| formula | method | density [g/cm3] | energy relative to the most stable decomposition products [meV per atom] | cohesive energy [eV per atom] | DOS(E_F) [per eV per atom] |
|---|---|---|---|---|---|
| antiperovskite Co3InN | r2SCAN | 9.10 | 41 | 4.27 | 0.31 |